the reaction N2H4* → 2 NH2* on Ru(0001) precovered with 1.3 dmbd per nm², 1.59 nm² cell, dmbd: 2,3-dimethylbutadiene / RPBE//rev-vdW-DF2 / E_a from the adsorbed reactant 0.41 eV / E_a of the reverse step, with the products adsorbed apart as the reference 2.01 eV
the reaction CHC* → C2* + H* on Al-terminated D023-ZrAl3(110) / RPBE//rev-vdW-DF2 / E_a from the adsorbed reactant 0.92 eV
CH3CH(CH3)OH* dissociation into CH3CH(CH2)OH* + H* on the Mo(110) surface at an acac coverage of 2.3 nm⁻², 1.75 nm² cell, acac: acetylacetonate / rev-vdW-DF2 (remark: this method missed its lab check on clean surfaces' barriers; the layer has a lower arrangement that the search missed) / E_a from the adsorbed reactant 0.85 eV
elementary step AlH3(N(CH3)3)(ads) → AlH2(N(CH3)3)(ads) + H(ads) on Rh(111) bearing an Al precoverage of 11.9 nm⁻², surface cell area 1.01 nm² / optB88-vdW//rev-vdW-DF2 (remark: the same calculation in rev-vdW-DF2 missed its lab check on clean surfaces' barriers; the barrier may be too high, as the path starts above the reactants' lowest state; the surface itself rearranges; the layer rearranges into a higher form than its reference, and a lower one may exist; the search may have missed a lower arrangement of the layer) / E_a from the adsorbed reactant 0.77 eV / transition-state energy referenced to the vapor-phase reactant -0.89 eV / ΔE_TS relative to the clean surface (gas-phase reference for both) 2.89 eV